Computed values

crystal & case & theory & remark & result \\
\hline
α-cristobalite SiO2(101) with 4.9 single silanols per nm² & surface O atom (bonded to Si, and to Ga of the adsorbate; 0.3 Å below the adsorbate-free surface's top heavy atom) beside the adsorbed product of the step O-GaEt2* → O-Ga(CH2CH2)* + C2H6 (earlier: GaEt3 binds at O-H and loses Et as C2H6), coverage 0.61 per nm² & r²SCAN ΔSCF on r²SCAN+rVV10 geometries & its lab check passed, but had no case like this; the product may have lower forms & E$_{B}$(O 1s) (adsorbate-free surface E$_{vac}$ = 0, calibrated to one experimental line) 536.80 eV; O 1s CLS relative to the substrate component -1.17 eV; initial-state contribution to the substrate-referenced oxygen 1s binding-energy shift -0.69 eV; final-state (screening) contribution to the O 1s binding energy shift from the substrate line -0.48 eV \\
($\bar{1}$11) face of monoclinic-phase HfO$_{2}$ hydroxylated to 2.3 terminal and 2.3 bridging OH nm⁻² with 2.3 coadsorbed H$_{2}$O nm⁻² & surface O atom (bonded to H and 3 Hf; 1.6 Å below the adsorbate-free surface's top heavy atom) beside reacted NF3 (split into FNO (with O from the slab, with no bond to the surface) and 2 × F (on Hf)), adsorbed at a surface density of 0.76 × 10¹⁴ per cm² & PBEsol ΔSCF on r²SCAN+rVV10 geometries & its lab check passed, but had no case like this; other products may be lower & E$_{B}$(O 1s) (adsorbate-free surface E$_{vac}$ = 0, calibrated to one experimental line) 536.66 eV; O 1s CLS relative to the substrate component 1.78 eV \\
hydroxylated m-ZrO$_{2}$($\bar{1}$11) at a bridging OH coverage of 4.5 nm⁻² & surface O atom (bonded to 2 H and Zr; donating an H bond to Se; 1.0 Å above the adsorbate-free surface's top heavy atom) beside reacted H2Se (split into HSe (on Zr) and H (on O)), adsorbed at a surface density of 0.75 × 10¹⁴ per cm² & PBEsol ΔSCF on r²SCAN+rVV10 geometries & its lab check passed, but had no case like this; other products may be lower & E$_{B}$(O 1s) (adsorbate-free surface E$_{vac}$ = 0, calibrated to one experimental line) 537.98 eV; O 1s CLS relative to the substrate component 3.15 eV \\
hydroxylated α-Al$_{2}$O$_{3}$(0001) surface with 5.1 terminal and 5.1 bridging OH groups per nm² & surface O atom (bonded to 3 Al; accepting an H bond from N; 2.4 Å below the adsorbate-free surface's top heavy atom) beside reacted NH3 (turned into NH4 (with H from the slab, with no bond to the surface)), adsorbed at a surface density of 0.73 × 10¹⁴ per cm² & HSE06 ΔSCF on r²SCAN+rVV10 geometries & other products may be lower & E$_{B}$(O 1s) (adsorbate-free surface E$_{vac}$ = 0, calibrated to one experimental line) 536.04 eV; O 1s CLS relative to the substrate component -0.45 eV \\
a-Ta$_{2}$O$_{5}$ functionalized with OH at 4.7 groups/nm² & surface O atom (bonded to 2 Ta, and to Al of the adsorbate; 2.2 Å below the adsorbate-free surface's top heavy atom) beside the adsorbed product of the step O-H* + O-AlMeCl* → (O)2AlCl* + CH4 (earlier: AlMe2Cl monomer binds at O-H and loses Me as CH4), adsorbed at a surface density of 0.79 × 10¹⁴ per cm² & HSE06 ΔSCF on r²SCAN+rVV10 geometries & its lab check passed, but had no case like this; one small patch, and a learned potential made the glass; the surface is metastable, as it has a lower form; the product may have lower forms & E$_{B}$(O 1s) (adsorbate-free surface E$_{vac}$ = 0, calibrated to one experimental line) 535.26 eV; O 1s CLS relative to the substrate component -0.05 eV \\
beta-Ga$_{2}$O$_{3}$ (010) (clean surface) & surface O atom (bonded to 2 Ga, and to Al of the adsorbate; 0.2 Å below the adsorbate-free surface's top heavy atom; one of 2 alike) beside reacted AlMe2(OiPr) (split into C4H10AlO (on Ga and O) and CH3 (on Ga)), adsorbed at a surface density of 0.73 × 10¹⁴ per cm² & PBEsol ΔSCF on r²SCAN+rVV10 geometries & its lab check passed, but had no case like this; the surface is metastable, as it has a lower form; other products may be lower & E$_{B}$(O 1s) (adsorbate-free surface E$_{vac}$ = 0, calibrated to one experimental line) 536.34 eV; O 1s CLS relative to the substrate component -0.08 eV \\
hydroxylated hexagonal La2O3(0001), with 10.0 OH per nm² & surface O atom (bonded to O and 3 La; 2.7 Å below the adsorbate-free surface's top heavy atom) beside reacted ClF3 (split into ClF2 (on La) and F (on La)), coverage 0.83 per nm² & HSE06 ΔSCF on r²SCAN+rVV10 geometries & its lab check passed, but had no case like this; one of several forms of this termination; the surface is metastable, as it has a lower form; other products may be lower; a little less sure, as it converged slowly & E$_{B}$(O 1s) (adsorbate-free surface E$_{vac}$ = 0, calibrated to one experimental line) 535.06 eV \\
Ru(0001), with a quarter layer of O in hcp hollows (2×2) & O atom (in C12H9Co2O6; bonded to C, and to Ru of the surface; O-C 1.28 Å, O-surface Ru 2.11 Å) of reacted dicobalt hexacarbonyl tert-butylacetylene (split into C12H9Co2O6 (on O and Ru) and H (on Ru)), coverage 0.57 per nm² & RPBE ΔSCF on r²SCAN+rVV10 geometries & its lab check passed, but had no case like this; other products may be lower & O 1s BE (vs. E$_{F}$, one-point calibration to experiment) 530.55 eV \\
bare TiN (100) substrate & O atom (in CO; bonded to C) of the adsorbed product of the step W(CO)6 → W(CO)5* + CO*, adsorbed at a surface density of 0.86 × 10¹⁴ per cm² & PBEsol ΔSCF on r²SCAN+rVV10 geometries & its lab check passed, but had no case like this; the program warned about the relaxation's electronic state; the product may have lower forms & O 1s BE (vs. E$_{F}$, one-point calibration to experiment) 533.19 eV \\
hydroxylated anatase TiO2(001), with 4.7 terminal OH per nm² & surface O atom (bonded to Ti, and to Ti of the adsorbate; 0.1 Å above the adsorbate-free surface's top heavy atom; one of 2 alike) beside the adsorbed product of the step (O)2Ti(NMe2)2* + H2O → (O)2Ti(NMe2)(OH)* + HNMe2 (earlier: Ti(NMe2)4 binds at O-H and loses NMe2 as HNMe2, then the grafted group loses NMe2 as HNMe2 to another O-H), coverage 0.78 per nm² & PBEsol ΔSCF on r²SCAN+rVV10 geometries & its lab check passed, but had no case like this; the real surface's full reconstruction is left out; one NMe2 had taken a further hydrogen beforehand, which the equation doesn't show; the product may have lower forms & E$_{B}$(O 1s) (adsorbate-free surface E$_{vac}$ = 0, calibrated to one experimental line) 536.27 eV; O 1s CLS relative to the substrate component 0.59 eV \\
hydroxylated (0001) surface of wurtzite ZnO with 5.6 bridging OH groups per nm² & surface O atom (bonded to H and Zn, and to In of the adsorbate; 0.6 Å above the adsorbate-free surface's top heavy atom) beside the adsorbed product of the step O-In(NMe2)2* + H2O → O-In(NMe2)(OH)* + HNMe2 (earlier: In(NMe2)3 monomer binds at O-H and loses NMe2 as HNMe2), adsorbed at a surface density of 0.92 × 10¹⁴ per cm² & HSE06 ΔSCF on r²SCAN+rVV10 geometries & its lab check passed, but had no case like this; the slab has an unscreened polarization field; the slab's own field lowers the top's lines by roughly 0.2 eV against the substrate's; the product may have lower forms & E$_{B}$(O 1s) (adsorbate-free surface E$_{vac}$ = 0, calibrated to one experimental line) 534.86 eV; O 1s CLS relative to the substrate component 1.74 eV \\
p(2×2) asymmetric-dimer phase of clean Si$_{0.5}$Ge$_{0.5}$(100) & O atom (bonded to C, and to Si of the surface) of intact adsorbed HCOOH, adsorbed at a surface density of 0.82 × 10¹⁴ per cm² & PBEsol ΔSCF on r²SCAN+rVV10 geometries & one random arrangement of the alloy; less sure, as electrons probably drifted into a level that the hole pulls down & E$_{B}$(O 1s) (adsorbate-free surface E$_{vac}$ = 0, calibrated to one experimental line) 538.63 eV \\
pristine aluminum (111) substrate & O atom (bonded to C and Si; O-C 1.47 Å, O-Si 1.66 Å) of intact adsorbed Si(OEt)4, adsorbed at a surface density of 0.91 × 10¹⁴ per cm² & RPBE ΔSCF on r²SCAN+rVV10 geometries & its lab check passed, but had no case like this; the hole is probably overscreened in this small cell & O 1s BE (vs. E$_{F}$, one-point calibration to experiment) 533.45 eV \\
bare Ti(0001) & O atom (in C5H7O; bonded to C, and to 3 Ti of the surface) of reacted acetylacetone (enol) (split into C5H7O (on Ti), O (on Ti) and H (on Ti)), coverage 0.84 per nm² & PBEsol ΔSCF on r²SCAN+rVV10 geometries & its lab check passed, but had no case like this; other products may be lower & O 1s BE (vs. E$_{F}$, one-point calibration to experiment) 531.81 eV \\
bare Ir(111) & O atom (bonded to H and C, and to Ir of the surface) of intact adsorbed tBuOH, coverage 0.98 per nm² & RPBE ΔSCF on r²SCAN+rVV10 geometries & its lab check passed, but had no case like this & O 1s BE (vs. E$_{F}$, one-point calibration to experiment) 532.40 eV \\
0.5 ML O(3-fold hollow)/Mo(110)-(2×1) & O atom (in C4H10O3P; bonded to P, and to 2 Mo of the surface) of reacted BuPO3H2 (split into C4H10O3P (on Mo) and H (on O)), adsorbed at a surface density of 0.55 × 10¹⁴ per cm² & PBEsol ΔSCF on r²SCAN+rVV10 geometries & its lab check passed, but had no case like this; other products may be lower & O 1s BE (vs. E$_{F}$, one-point calibration to experiment) 531.88 eV \\
OH/H-terminated AlN(10$\bar{1}$0) (one OH on each top-layer Al, one H on each top-layer N) & surface O atom (bonded to 2 H and Al; donating an H bond to F, donating an H bond to O; 0.1 Å above the adsorbate-free surface's top heavy atom) beside intact adsorbed WF6, adsorbed at a surface density of 1.08 × 10¹⁴ per cm² & HSE06 ΔSCF on r²SCAN+rVV10 geometries & its lab check passed, but had no case like this; the surface is metastable, as it has a lower form; partly dissociated, with a bond stretched by over 18%; at best metastable, as a reacted form is lower; a bond of the surface opens & E$_{B}$(O 1s) (adsorbate-free surface E$_{vac}$ = 0, calibrated to one experimental line) 538.71 eV \\
GaN(0001), with NH2 on three in four of the top Ga atoms and NH3 on the rest & O atom (in C5HF6O2, which has no bond to the surface; bonded to C; accepting an H bond from N; one of 2 alike) of reacted hexafluoroacetylacetone (enol) (split into C5HF6O2 (with no bond to the surface) and H (on N)), coverage 0.95 per nm² & r²SCAN ΔSCF on r²SCAN+rVV10 geometries & its lab check passed, but had no case like this; the slab has an unscreened polarization field; the slab's own field lowers the top's lines by roughly 0.2 eV against the substrate's; other products may be lower & E$_{B}$(O 1s) (adsorbate-free surface E$_{vac}$ = 0, calibrated to one experimental line) 535.25 eV \\
amorphous HfO2 between Ti3AlC(001) electrodes & added O atom (bonded to 6 Ti at 2.06 to 2.15 Å; 2.0 Å into the electrode from the electrode's outer plane) at O on C's site (2.0 Å into the electrode from the electrode's outer plane) in a stack & r²SCAN ΔSCF & atoms' shifts narrowly missed their lab check; one small model of the interface; the stack's own moments are left out & Fermi-level-referenced O 1s binding energy (calibrated with one measured line) 532.24 eV \\
pristine rhodium (111) substrate & O atom (bonded to N) of intact adsorbed Co(CO)3(NO), adsorbed at a surface density of 1.01 × 10¹⁴ per cm² & RPBE ΔSCF on r²SCAN+rVV10 geometries & its lab check passed, but had no case like this; at best metastable, as a reacted form is lower; a charge-transfer final state, so the main line may lie higher & O 1s BE (vs. E$_{F}$, one-point calibration to experiment) 532.72 eV \\
TiN(111)/o-Hf$_{0.5}$Zr$_{0.5}$O$_{2}$/TiN(111) capacitor with 5.6 excess O atoms/nm² & O atom (bonded to 2 Hf at 2.10 to 2.29 Å and 3 Ti at 2.14 to 2.40 Å; 3.3 Å from the defect's centre; 1.5 Å outside the electrode's outer plane that the polarization points towards) at F on O's site (3.8 Å into the orthorhombic Hf0.5Zr0.5O2 from the electrode's outer plane that the polarization points towards) in a stack & LAK ΔSCF on r²SCAN geometries & atoms' shifts narrowly missed their lab check; one small model of the interface; the oxide has a head-to-head domain wall; the oxide's binding energies are probably too high & Fermi-level-referenced O 1s binding energy (calibrated with one measured line) 532.01 eV \\
TiN(001)–amorphous HfO$_{2}$–TiN(001) junction & O atom (bonded to 2 Hf at 2.03 to 2.17 Å and 1 Ti at 2.15 Å; bonded to the added Ti; 4.3 Å into the amorphous HfO2 from the electrode's outer plane) at Ti on Hf's site (2.1 Å into the amorphous HfO2 from the electrode's outer plane) in a stack & LAK ΔSCF on r²SCAN geometries & atoms' shifts narrowly missed their lab check; one small model of the interface; the stack has a lower, rebuilt form; the oxide's binding energies are probably too high & Fermi-level-referenced O 1s binding energy (calibrated with one measured line) 531.12 eV \\
bare Cu(111) & O atom (in CO; bonded to C) of the adsorbed product of the step W(CO)6 → W(CO)5* + CO*, coverage 1.14 per nm² & PBEsol ΔSCF on r²SCAN+rVV10 geometries & its lab check passed, but had no case like this; the product may have lower forms & O 1s BE (vs. E$_{F}$, one-point calibration to experiment) 531.42 eV \\
uncovered (111) face of Y$_{2}$O$_{3}$ in its bixbyite form & surface O atom (bonded to 3 Y, and to Si of the adsorbate; 0.2 Å above the adsorbate-free surface's top heavy atom) beside reacted SiMe3Cl (split into C3H9Si (on O and Y) and Cl (on Y)), adsorbed at a surface density of 0.52 × 10¹⁴ per cm² & PBEsol ΔSCF on r²SCAN+rVV10 geometries & its lab check passed, but had no case like this; other products may be lower & E$_{B}$(O 1s) (adsorbate-free surface E$_{vac}$ = 0, calibrated to one experimental line) 535.76 eV; O 1s CLS relative to the substrate component 1.71 eV \\
hydroxylated SnO$_{2}$(110) surface of rutile carrying 4.7 terminal plus 4.7 bridging OH per nm² & O atom (in C2F3O2; bonded to C; accepting an H bond from O) of the adsorbed product of the step OH* + CF3COOH → O2CCF3* + H2O, adsorbed at a surface density of 0.78 × 10¹⁴ per cm² & HSE06 ΔSCF on r²SCAN+rVV10 geometries & its lab check passed, but had no case like this; the product may have lower forms & E$_{B}$(O 1s) (adsorbate-free surface E$_{vac}$ = 0, calibrated to one experimental line) 537.42 eV; O 1s CLS relative to the substrate component 1.38 eV \\
surface-hydroxylated bixbyite-structured In$_{2}$O$_{3}$(111) bearing 3.4 bridge-bonded OH per nm² & surface O atom (bonded to H and In, and to In of the adsorbate; 0.8 Å above the adsorbate-free surface's top heavy atom) beside the adsorbed product of the step O-InMe2* + H2O2 → O-InMe(OMe)* + H2O (earlier: InMe3 binds at O-H and loses Me as CH4), adsorbed at a surface density of 0.56 × 10¹⁴ per cm² & HSE06 ΔSCF on r²SCAN+rVV10 geometries & its lab check passed, but had no case like this; the product may have lower forms & E$_{B}$(O 1s) (adsorbate-free surface E$_{vac}$ = 0, calibrated to one experimental line) 535.92 eV; O 1s CLS relative to the substrate component 2.09 eV \\